Simulation summary

Formula & Symmetry & Case & Method & Remark & Conduction-band effective mass [m_e] & lab value \\
\hline
Rb$_{2}$Li$_{2}$TeSe$_{3}$ & P3m1 & under 0.5 GPa & GLLB-SC & - & 0.54 & - \\
Cu2AlGaO4 & P-3m1 & -1% biaxial strain in the (0001) plane & WC & - & 0.52 & - \\
cuprous chromite & C2/m & - & PBEsol & - & 0.89 & - \\
lutetium pyrosilicate & Fd$\bar{3}$m & under uniaxial strain of -0.5% in the [110] direction & PBEsol & doubtful & 1.13 & - \\
silicon carbide & P3m1 & -1.5% equibiaxial strain in (10$\bar{1}$0) & PBE & - & 0.35 & unstrained SiC (phase not stated): electron mass = 0.6 m_e \\
Na$_{2}$SrCdSb$_{2}$ & Pmc2$_{1}$ & - & PBE & doubtful: the gap is so narrow that the bands may be inverted & 0.05 & - \\
MgZnSSe & P3m1 & +3% biaxial strain in the (0001) plane, other dimensions held & TASK & - & 0.25 & - \\
MgPbSSe & P3m1 & - & WC & - & 0.42 & - \\
SnGe$_{2}$Si$_{3}$N$_{8}$ & Pm & +3.6% biaxial strain in (001), no Poisson relaxation & PBE & - & 0.31 & - \\
Sr$_{2}$HfGeO$_{6}$ & Fm$\bar{3}$m & - & LDA & doubtful & 0.44 & - \\
HfWO$_{5}$ & Pmc2$_{1}$ & - & PBE+U & - & 2.62 & - \\
SiGe$_{3}$O$_{8}$ & Immm & -3% biaxial strain in (001), no Poisson relaxation & PBE & - & 0.32 & - \\